First-principles data

compound	symmetry	system	functional	calculated band gap [eV]	observed
Ge2ZrSiO6	Pmm2	-	HSE06@PBE	2.75	-
SnGeN2	Ima2	-	DFT (PBEsol)	0.63	-
gallium nitride	P-6m2	-	HSE06 hybrid DFT	0.00	GaN (wurtzite, P63mc): band gap = 3.3 eV
lanthanum copper oxyselenide	P4/nmm	under biaxial strain of -2.4% in the (001) plane	HSEsol	2.66	unstrained LaCuOSe (P4/nmm): band gap = 2.8 eV (direct)